Task: estimate the r2SCAN result for trirutile O6Ta2V (remark: not the ground state).
Answer: largest spin moment on one atom 2.216 μB

Q: What does r2SCAN give for ScZr2Al3 in Imma?
A: The density of states within about 0.4 eV of the Fermi level is 0.702 states/eV per atom.

Task: estimate the r2SCAN result for silicon at the nitrogen position (site 1 of 5) in Al2BGa2N5 in Imm2, orthorhombic (x_Si = 20%).
Answer: lattice constant a 3.016 Å, lattice constant b 2.993 Å, lattice constant c 24.77 Å, mean distance from the doped site to its 4 nearest neighbours 2.422 Å and change in volume per atom 14.04 %

Q: What does PBEsol give for ordered Cd0.25Hg0.25Zn0.5Se in Cm, monoclinic?
A: The volume is 25.4 Å³ per atom.

Task: estimate the PBEsol result for a neutral vacancy on the palladium sublattice (site 3 of 4) in AlMn2Pd9 in P4/mmm, tetragonal (calculated in a cell of 48 atoms).
Answer: mean outward shift of the defect site's first shell of neighbours -0.044 Å and largest shift of a host atom 0.062 Å

Q: What does r2SCAN give for Zr2Pt2AlBi in I-42d?
A: The formation energy is -1.04 eV per atom.

Task: estimate the HSE06 result for tungsten at the vanadium position in Ge3Ti4V in C2/c, monoclinic (substituted fraction x = 1/4).
Answer: substitution energy 0.55 eV

Q: What does PBEsol+DMFT give for CaNi3Sb2 in C2/m, monoclinic?
A: The largest lasting moment of a d shell in the paramagnet is 0.108 μB, the largest instantaneous moment of a d shell is 0.966 μB and the mass enhancement of the quasiparticles is 1.406.